Computed values

formula	symmetry	case	functional	remark	result
C₆H₄BaN₂O₅	No. 2	holes	r2SCAN with spin–orbit coupling	-	S (900 K, doping 1e+18 cm⁻³) 796 μV K⁻¹; S (900 K, doping 1e+19 cm⁻³) 598 μV K⁻¹; S (900 K, doping 1e+20 cm⁻³) 399 μV K⁻¹; S (900 K, doping 1e+21 cm⁻³) 199 μV K⁻¹
WLu₂O₆	No. 13	conduction electrons	HSE06 with spin–orbit coupling	The electrons are so heavy that they may hop rather than move in bands, which the calculation assumes	S (900 K, doping 1e+18 cm⁻³) -810 μV K⁻¹; S (900 K, doping 1e+19 cm⁻³) -611 μV K⁻¹; S (900 K, doping 1e+20 cm⁻³) -413 μV K⁻¹; S (900 K, doping 1e+21 cm⁻³) -215 μV K⁻¹
BiMgBa₂Sb	No. 36	holes	r2SCAN with spin–orbit coupling	The undoped crystal's own electrons and holes change the coefficient by 10 μV/K or more up to 10¹⁸ per cm³ at 900 K, and the second set's often at heavier doping and lower temperature too. Those values hang on the gap, and on giving electrons and holes the same relaxation time. r2SCAN usually makes a gap too narrow. HSE06 gives these bands a gap of 0.82 eV	S (900 K, doping 1e+18 cm⁻³) 247 μV K⁻¹; S (900 K, doping 1e+19 cm⁻³) 396 μV K⁻¹; S (900 K, doping 1e+20 cm⁻³) 217 μV K⁻¹; S (900 K, doping 1e+21 cm⁻³) 70 μV K⁻¹
CaMgGeO4	Pnma	holes	r2SCAN with spin–orbit coupling	-	S (900 K, doping 1e+18 cm⁻³) 848 μV K⁻¹; S (900 K, doping 1e+19 cm⁻³) 650 μV K⁻¹; S (900 K, doping 1e+20 cm⁻³) 452 μV K⁻¹; S (900 K, doping 1e+21 cm⁻³) 255 μV K⁻¹
ordered SnTe₀.₂S₀.₈	No. 12	holes	HSE06 with spin–orbit coupling	-	S (900 K, doping 1e+18 cm⁻³) 16 μV K⁻¹; S (900 K, doping 1e+19 cm⁻³) 49 μV K⁻¹; S (900 K, doping 1e+20 cm⁻³) 121 μV K⁻¹
ordered Sr₀.₅Ca₁.₅Ge	No. 26	holes	r2SCAN with spin–orbit coupling	The undoped crystal's own electrons and holes change the coefficient by 10 μV/K or more up to 10¹⁸ per cm³ at 600 K and up to 10¹⁹ at 900 K, and the second set's often at heavier doping and lower temperature too. Those values, of which some even have their sign reversed, hang on the gap, and on giving electrons and holes the same relaxation time. r2SCAN usually makes a gap too narrow. HSE06 gives these bands a gap of 0.81 eV	S (900 K, doping 1e+18 cm⁻³) -128 μV K⁻¹; S (900 K, doping 1e+19 cm⁻³) 410 μV K⁻¹; S (900 K, doping 1e+20 cm⁻³) 297 μV K⁻¹; S (900 K, doping 1e+21 cm⁻³) 133 μV K⁻¹
TaInZn₂N₄	No. 31	conduction electrons	HSE06 with spin–orbit coupling	-	S (900 K, doping 1e+18 cm⁻³) -557 μV K⁻¹; S (900 K, doping 1e+19 cm⁻³) -360 μV K⁻¹; S (900 K, doping 1e+20 cm⁻³) -174 μV K⁻¹
Mg₂GeS₄	No. 62	holes	r2SCAN with spin–orbit coupling	-	S (900 K, doping 1e+18 cm⁻³) 776 μV K⁻¹; S (900 K, doping 1e+19 cm⁻³) 578 μV K⁻¹; S (900 K, doping 1e+20 cm⁻³) 382 μV K⁻¹; S (900 K, doping 1e+21 cm⁻³) 195 μV K⁻¹